Calculated properties

Compound; System; Functional; Remark; 0 K bond dissociation energy [eV]
gas-phase dissociation Rh(iPr-amd) → Rh + iPr-amd; iPr-amd: N,N'-diisopropylacetamidinato; r2SCAN-D4//ωB97X-D3(BJ); "not checked against measurements; a ground state's spin is unsure; an atom's spin-orbit lowering may be too small"; 2.98
the gas-phase dissociation GeH3(OtBu) → GeH3 + OtBu; -; r2SCAN-D4//ωB97X-D3(BJ); not checked against measurements; 3.48
the gas-phase dissociation PH2F → PHF + H; -; CCSD(T)//ωB97X-D3(BJ); not checked against measurements; 3.32
gas-phase dissociation InEt3 → InEt2 + C2H5; -; B2GP-PLYP-D3(BJ)//ωB97X-D3(BJ); not checked against measurements; 2.39
gas-phase dissociation Me2NNH2 → CH3N(CH2)NH2 + H; parent molecule: 1,1-dimethylhydrazine; ωB97M-V//ωB97X-D3(BJ); not checked against measurements; 3.90
reaction AsH3(g) → AsH2(g) + H(g); -; CCSD(T)//ωB97X-D3(BJ); not checked against measurements; 3.11
loss of CF3 from TeH(CF3) to give TeH in the gas phase; -; ωB97M-V//ωB97X-D3(BJ); not checked against measurements; 2.18
gas-phase dissociation LaCp2 → LaCp + Cp; -; r2SCAN-D4//ωB97X-D3(BJ); "not checked against measurements; a ground state's spin is unsure"; 4.06
loss of SiH3 from GeH(SiH3) to give GeH in the gas phase; -; B2GP-PLYP-D3(BJ)//ωB97X-D3(BJ); not checked against measurements; 2.42
reaction SiF2ClBr(g) → SiFClBr(g) + F(g); -; r2SCAN-D4//ωB97X-D3(BJ); not checked against measurements; 6.51
the gas-phase dissociation GaH(NH2)2 → GaH(NH2) + NH2; -; CCSD(T)//ωB97X-D3(BJ); not checked against measurements; 3.94
loss of H2O from InCl3(OH2) to give InCl3 in the gas phase; -; PBE0-D3(BJ)//ωB97X-D3(BJ); not checked against measurements; 0.77